DFT results

Task: estimate the MACE-MPA-0 (machine-learned potential) result for Mg2Sc2N2SO (space group I4/mmm) (remark: doubtful: the cell and its end members may not have kept one structure).
Answer: formation energy referenced to the P4/mmm phases of MgScNO and MgScNS 50.97 meV atom⁻¹